Calculated properties

Within r²SCAN+rVV10, the reaction Si-CH3 + CH3OH → Si-OCH3 + CH4 of one molecule with one Si-CH3 bond in amorphous porous organosilicate (SiCOH) with a 2:3 molar ratio of methyl groups to silicon (Si27C18O45H54 structural model) (at one 1.84 Å bond picked as typical, with the attacked Si bonded to 3 O and 1 C, and the leaving C to 3 H and 1 Si at angles of 109°, 111° and 112° to the bond, at the transition state) (remark: the glass is a bond-switching model) is found to have an imaginary vibrational frequency with the remaining glass atoms frozen of 1119 cm^-1, a separation between the Si under attack and the departing C of 2.20 Å, a r(Si_attacked–O_molecule) of 1.81 Å, an O(molecule)–H(transferred) distance of 1.16 Å and a distance between the leaving-group carbon and the transferring hydrogen of 1.43 Å.

The reaction Si-N + HBr → Si-Br + H-N of one molecule with one Si-N bond in non-crystalline Si4O5N2 (at one 1.75 Å bond picked for a low product, with the attacked Si bonded to 2 O and 2 N, and the leaving N to 3 Si at angles of 88° and 137° to the bond, at the transition state) was studied in r²SCAN+rVV10 (remark: a learned potential made the glass), where its imaginary vibrational frequency with the remaining glass atoms frozen equals 962 cm^-1, its separation between the Si under attack and the departing N equals 1.83 Å, its r(Si_attacked–Br_molecule) equals 3.18 Å, its Br(molecule)–H(transferred) distance equals 1.76 Å and its distance between the leaving-group nitrogen and the transferring hydrogen equals 1.35 Å.